First-principles data

- LaAu₂ZnGa₂ (11-20) (P-3m1, #164), film thickness 8.7 Å: BEEF-vdW (remark: doubtful: it includes the strain energy of another functional's geometry) surface energy 0.83 J/m2
- Cd₃Se₂Te (010) (Imm2, #44), film thickness 6.6 Å: r2SCAN+SOC (remark: doubtful: it includes the strain energy of another functional's geometry) surface energy 0.38 J/m2